Simulation summary

At the PBEsol level, a slab cut parallel to the (100) plane of HfRhSi (around 13 angstroms thick, outermost hafnium swapped out for zirconium) shows a work function of 2.83 eV.

At the GAM level, Ba₅Sn₂Bi (Fmmm, orthorhombic) shows an electronic DOS in a window of about ±0.4 eV centered on the Fermi energy of 0.761 states/eV per atom.

According to PET-OMat-S (machine-learned potential), TiWRu₃Co₃ (P4̄m2, tetragonal) has a cell volume per atom of 13.0 Å^3/atom.

At the LDA level, neutral antisite Hf on the Sn sublattice (Hf_Sn) in HfSn₂SiO₈ (Immm, orthorhombic) (supercell of 24 atoms) shows a calculated maximum gap around the Fermi energy of 2.326 eV and a calculated gap between the highest occupied and lowest unoccupied levels of 2.326 eV.

At the LDA level, a substitutional Re impurity at the Ga site (Re_Ga) in chalcopyrite AgGaTe₂ (site fraction 1/8) (remark: doubtful: it includes the strain energy of another functional's geometry) shows a ΔE_sub of 3.43 eV.

At the r2SCAN level, a substitutional As impurity at the S site (As_S) (next to 2 Cd and 2 Mg) in ordered Mg₀.₄Cd₀.₂Zn₀.₄S (I4̄m2, tetragonal) (site fraction 1/25) shows a cell spin magnetic moment of 1 μ_B and a maximum local spin moment of 0.374 μ_B.

At the r2SCAN level, a neutral Zn self-interstitial (Znᵢ) in LaPt₂Zn₂ (P4/mmm, tetragonal) (supercell of 30 atoms) shows an electronic DOS in a window of about ±0.4 eV centered on the Fermi energy of 0.455 states/eV per atom.

According to PBEsol, a (100)-oriented surface of Pb₃Sn₂Se₂Te₃ (C2/m, monoclinic) (6.4-Å-thick slab) has an ionization potential of 4.39 eV.

According to LDA, a freestanding sheet of Sn₃Te₂S₄ has an ionization potential of 6.06 eV.

At the PET-OMat-S (machine-learned potential) level, Hf3Co4Ge2Si2 (Immm) shows an E_f of -0.73 eV atom⁻¹.

At the rVV10 level, Sn3Ge2S5Se5 (Cm) shows an E_f of -0.29 eV atom⁻¹.

At the N12 level, Co₅Ni₄ (I4/mmm, tetragonal) shows an electronic DOS in a window of about ±0.4 eV centered on the Fermi energy of 1.165 states/eV per atom, a spin polarisation near the Fermi level of -59.99 % and a maximum local spin moment of 1.594 μ_B.

According to r2SCAN, a (0001)-oriented surface of Ba₃RuN₃ (P6₃/m, hexagonal) (10.9-Å-thick slab) has an ionization potential of 2.29 eV.

At the HSE06 level, a slab cut parallel to the (110) plane of Sr₂CaMg₃ (approximately 9 Å thick, indexed in the ordered unit cell, with Na on the outermost Ca sites) shows a calculated band gap Eg of 0.00 eV.

According to MGGAC, NiAs-type PdTe has an electronic DOS in a window of about ±0.4 eV centered on the Fermi energy of 0.514 states/eV per atom.

According to r²SCAN+rVV10+SOC, a substitutional Zn impurity at the Mg site (Zn_Mg) (site 1 of 3) in Mg₃Cd₃S₄Te₂ (Cm, monoclinic) (site fraction 1/9) (remark: doubtful: it includes the strain energy of another functional's geometry) has a ΔE_sub of 1.50 eV.

At the GAM level, BaPbTiSnO₆ (Pmmm, orthorhombic) shows an E_f of -1.95 eV atom⁻¹.

At the HISS+SOC level, a (101)-oriented surface of Ba₃Lu₂O₆ (I4/mmm, tetragonal) (4.2-Å-thick slab) (remark: doubtful: it includes the strain energy of another functional's geometry) shows a specific surface energy of 0.71 J/m^2.

At the r2SCAN level, a substitutional P impurity at the S site (P_S) (site 3 of 5) in a sheet of ordered Hf₀.₆Ti₀.₄S₂ (site fraction 1/20) shows a unit cell dimension a of 3.552 angstrom, a unit cell dimension b of 15.49 angstrom, a vertical height h between the lowest and highest atoms of 2.924 angstrom, a mean dopant-site bond length (CN = 3) of 2.445 angstrom and a relative change in area per atom of -0.715 %.

At the rev-vdW-DF2 level, a freestanding sheet of ordered WS₁.₅Se₀.₅ (Cm, monoclinic) (thickness of 2 layers) shows a mean NN distance of 2.435 angstrom, a vertical height h between the lowest and highest atoms of 9.637 angstrom and an average interlayer spacing of 6.326 angstrom.

According to rev-vdW-DF2, a freestanding sheet of WSSe (Pmma, orthorhombic) (layer count 1) has a harmonic mean of the directional hole effective masses of 0.419 m_0.

At the SevenNet-l3i5 (machine-learned potential) level, Al substituting for Ga (site 2 of 4) in In4Ga4SeTe7 (Pm) (1 in 8) (remark: doubtful: it includes the strain energy of another functional's geometry) shows a ΔE_sub of -0.08 eV.

At the rev-vdW-DF2 level, a substitutional Bi impurity at the Sn site (Bi_Sn) in NbMoSn₄ (I4/mcm, tetragonal) (site fraction 1/16) (remark: doubtful: it includes the strain energy of another functional's geometry) shows a ΔE_sub of 0.32 eV.

At the r²SCAN+rVV10 level, the (110) surface of Y5Ir4Ni (P4/mmm) (7.1 Å film) shows a specific surface energy of 1.67 J/m^2.

According to HSE12, a (101̄0)-oriented surface of MgCd₃Zn₂S₆ (P31m, trigonal) (6.0-Å-thick slab) has a calculated band gap Eg of 3.81 eV.

At the HSE06 level, a substitutional Re impurity at the Al site (Re_Al) (next to 1 N) in Al₆C₃N₂ (R3̄m, rhombohedral) (site fraction 1/24) (remark: doubtful) shows a cell spin magnetic moment of 0.498 μ_B and a maximum local spin moment of 0.041 μ_B.

At the r2SCAN level, a (110)-oriented surface of Hf₃Fe₂In (P4/mmm, tetragonal) (12.9-Å-thick slab) shows a specific surface energy of 1.91 J/m^2.

According to rev-vdW-DF2, Sb₄O₂S₂TeSe (Cm, monoclinic) has a compression modulus of 27 GPa.

At the r2SCAN level, a (0001)-oriented surface of Ni₃Au₂In₂ (R3̄m, rhombohedral) (6.7-Å-thick slab) (remark: doubtful) shows an electronic DOS in a window of about ±0.2 eV centered on the Fermi energy of 0.539 states/eV per atom.

According to MACE-MPA-0 (machine-learned potential), a neutral Fe monovacancy (V_Fe) in Ti₄FeZn (P4/mmm, tetragonal) (24-atom simulation cell, with respect to the elemental phases) has a ΔEf of 1.41 eV.

According to OFR2, Ra2AsI (R-3m) has a calculated direct gap Eg,dir of 1.441 eV.

According to vdW-DF-C09, a (100)-oriented surface of TiMn₂Ga₅ (I4/mmm, tetragonal) (9.5-Å-thick slab) has an electronic DOS in a window of about ±0.2 eV centered on the Fermi energy of 0.563 states/eV per atom, a spin polarisation near the Fermi level of -7.75 % and a maximum local spin moment of 3.132 μ_B.